compound & symmetry & theory & electronic DOS at the Fermi energy [per eV per atom] \\
\hline
Re$_{2}$N (rhenium nitride) & No. 194 & r2SCAN & 0.33 \\
FeNiAs$_{6}$ (iron nickel arsenide) & No. 12 & r2SCAN & 0.012 \\